{"formula": "(110) surface of silicon with every outermost atom terminated by a single hydrogen atom", "case": "etch step (*Si)(*SiH)2SiH + HBr(g) → (*Si)(*SiH)SiHBr + *SiH2 (HBr breaking the Si-Si chain bond), periodic slab with a lateral area of 1.25 nm²", "xc": "HSE06-D3(BJ)//r2SCAN+rVV10", "remark": "not checked against measurements", "binding energy of the reactant to the surface (negative if bound) [eV]": -0.20, "E_rxn (product minus isolated reactants) [eV]": 0.01}
{"formula": "clean Si(001)-(2×1) with one Ge atom in the nearest equivalent top-layer site not bonded to the reaction site", "case": "reaction AsH3(g) → AsH2* + H* (dissociative adsorption) at the two atoms of one dimer (bare Si and bare Si), 2.36 nm² slab cell", "xc": "rev-vdW-DF2//r2SCAN+rVV10", "remark": "not checked against measurements", "binding energy before reaction (negative if bound) [eV]": -0.83, "energy change on going from the separated reactants to the product [eV]": -2.26}